Calculated properties

Within HSE06, a neutral In-site vacancy in AgIn₂ in Fm3̄m, #225 (cell size N_atoms = 24) is found to have a density of electronic states g(E) within roughly 0.4 eV on either side of the Fermi level of 0.321 states/eV per atom.
A neutral K-site vacancy (site 1 of 2) in Br₆K₂RbSb in R3, #146 (cell size N_atoms = 40) was studied in r2SCAN, where its average displacement of first-nearest-neighbor atoms away from the defect site equals 0.180 Å and its maximum change in position of a host atom equals 0.495 Å.
Within HSE06, Al₂In₂N₇OSc₄ in Cm, #8 (intermediate pair) is found to have a calculated largest energy gap near the Fermi level of 1.918 eV and a calculated occupied-unoccupied gap of 0.000 eV.
Within MACE-MPA-0 (machine-learned potential), a neutral La vacancy in La2Ir4GeSi3 in P-4m2 (30-atom cell, from the pure elements) is found to have a formation energy of 4.4 eV.